ordered In0.25Al0.75As in P-43m, substitutional Er on the Al site, ordered alloy / DFT-HSE06 / single stable charge state of the dopant: 0.00 e